Calculated properties

RbKH₂In₂B₂P₄O₁₈ (space group P1, no. 1) by PBE → mixing enthalpy with respect to P-1 KHInBP₂O₉ and P-1 RbHInBP₂O₉ 0.468 meV/atom